Simulation summary

According to PBEsol, KSrSCl in R3m has an average electron effective mass of 0.37 m_0.
According to rVV10, ScGa2AlN4 in Pmm2 has an average electron effective mass of 0.28 m_0.
According to LDA, InGaAl4Te6 in Cm has an average electron effective mass of 0.23 m_0.
At the mTASK level, Mg2CdZnTe4 in Pmm2 shows an average electron effective mass of 0.22 m_0.
According to LDA, Zn3MoO6 in R-3 has an average electron effective mass of 0.84 m_0.
At the LDA level, Zn2SCl2 in P-3m1 shows an average electron effective mass of 0.34 m_0.
At the PBEsol level, KAu3S2 in P-3m1 (remark: doubtful: two programs disagree under PBEsol) shows an average electron effective mass of 0.34 m_0.
According to PBEsol, B3GaN4 in P3m1 (remark: doubtful) has an average electron effective mass of 1.36 m_0.
At the LDA level, NaICl2 in C2/c (remark: doubtful) shows an average electron effective mass of 0.81 m_0.
According to PBEsol, Ba3Ca3Sr2Ta4O18 in P-6 has an average electron effective mass of 1.81 m_0.
At the rev-vdW-DF2 level, Ca3SeC3 in P-6m2 shows an average electron effective mass of 1.21 m_0.
At the PBEsol level, BaPb3Se4 in Cmmm (remark: doubtful) shows an average electron effective mass of 0.14 m_0.
According to N12, In2SSe2 in I41md has an average electron effective mass of 0.23 m_0.
According to r²SCAN, SnSi3CGe3 in Pmm2 (remark: doubtful) has an average electron effective mass of 0.23 m_0.
According to PBEsol, BiCuHfS4 in Imma (remark: doubtful: the gap is so narrow that the bands may be inverted) has an average electron effective mass of 0.30 m_0.
According to PBEsol, Al4PAs2Sb in R3m has an average electron effective mass of 0.33 m_0.